| compound | case | functional | remark | result |
|---|---|---|---|---|
| La-doped ferroelectric orthorhombic HfO2 (Pca2_1) with 12.5% of the cations substituted, the dopants clustered on neighboring sites and charge-compensating vacancies on 3.12% of the O sites | stress-free, Hf28La4O62 cell, single domain, axis 1 the long one and 3 along the polarization as counted from fluorite | r2SCAN+rVV10 | not checked against measurements; the polar phase is strongly distorted; functionals disagree widely | piezoelectric constant d33,f of a clamped film (along c) -2.67 pm/V |
| w-ZnO | (0001) film at +2% biaxial strain, single domain | DFT (r2SCAN) | not checked against measurements; may be wrong, to judge by measurements | piezoelectric constant d33,f of a clamped film (along its normal) 8.68 pm/V |
| wurtzite-structure GaN with 33.3% of its cation sites occupied by Gd | (0001) film at +2% biaxial strain, one quasi-random Ga32Gd16N48 cell, single domain | DFT (LDA) | the same calculation in r2SCAN+rVV10 missed its lab check | piezoelectric constant d33,f of a clamped film (along its normal) 9.77 pm/V |
| Ti-doped polar orthorhombic ZrO2 (Pca2₁) with Ti on 12.5% of cation sites | (111) film at +2% biaxial strain, one quasi-random Zr28Ti4O64 cell, single domain, axis 1 the long one and 3 along the polarization as counted from fluorite | DFT (r2SCAN) | not checked against measurements; the polar phase is strongly distorted | piezoelectric constant d33,f of a clamped film (along its normal) -2.07 pm/V |
| polar o-ZrO2 with 6.25% of the cations replaced by Al and 1.56% of the O sites left vacant as compensation | (001) film at +2% biaxial strain, one quasi-random Zr30Al2O63 cell, single domain, axis 1 the long one and 3 along the polarization as counted from fluorite | r2SCAN+rVV10 | not checked against measurements; the polar phase is strongly distorted | piezoelectric constant d33,f of a clamped film (along its normal) -4.58 pm/V |
| ZrO2:(Al,Ta) in the polar Pca2₁ phase, on 6.25% and 6.25% of cation sites respectively | (001) film at 0% biaxial strain, one quasi-random Zr28Al2Ta2O64 cell, single domain, axis 1 the long one and 3 along the polarization as counted from fluorite | DFT (r2SCAN) | not checked against measurements | piezoelectric constant d33,f of a clamped film (along its normal) -4.68 pm/V |
| wurtzite GaN with 8.33% Ca and 8.33% Ti on the cation sublattice | (0001) film at -2% biaxial strain, one quasi-random Ga40Ca4Ti4N48 cell, single domain | DFT-PBEsol | the same calculation in r2SCAN+rVV10 missed its lab check | piezoelectric constant d33,f of a clamped film (along its normal) 2.69 pm/V |
| Ce-doped polar orthorhombic ZrO2 (Pca2₁) with Ce on 6.25% of cation sites | (111) film at +1% biaxial strain, one quasi-random Zr30Ce2O64 cell, single domain, axis 1 the long one and 3 along the polarization as counted from fluorite | DFT (LDA) | not checked against measurements | piezoelectric constant d33,f of a clamped film (along its normal) -1.59 pm/V |